DFT results

InGaZnO4 in the amorphous state, O atom (bonded to 2 In and 2 Zn; 3.13 Å from the defect) at an O vacancy holding one H (charge -1; as H on metal; the missing O was bonded to 3 In and 1 Zn; nearest metals Zn at 1.7 Å, In at 2.0 Å, In at 2.3 Å, In at 2.3 Å and Zn at 3.0 Å); LAK on r2SCAN geometries (remark: such values missed their lab check; a learned potential made the glass; it may ionize in a larger cell; metals trap two of the electrons, and in HSE06 such forms are almost never as stable as charge +1); C_Q (e²qQ/h) of ¹⁷O -2.79 MHz